First-principles data

When diffusion of the Al self-interstitial along the Σ9 (221)[1-10] symmetric tilt grain boundary in CsCl-type RuAl is calculated with RPBE (remark: not checked against measurements; a path might leave an antisite behind; may depend on the cell's width; the defect's lowest form includes an antisite, and might come apart), the minimum migration barrier over directions, relative to the bulk value is 2.06 eV and the migration barrier in the easiest direction minus the bulk's, plus the segregation energy is -2.72 eV.

We ran RPBE on diffusion of the Ni self-interstitial along the Σ3 (111)[1-10] symmetric tilt grain boundary in fluorite NiSi2 (remark: not checked against measurements; a path might leave an antisite behind) and found that its minimum migration barrier over directions, relative to the bulk value is -0.80 eV and its migration barrier in the easiest direction minus the bulk's, plus the segregation energy is -2.18 eV.